First-principles data

[r²SCAN] La2InCd (P4/mmm): density = 6.805 g/cm³, mean distance to the nearest neighbour = 3.421 Å, lattice constant a = 3.913 Å, lattice constant c = 8.051 Å, mean distance from the Cd site to its 8 nearest neighbours = 3.421 Å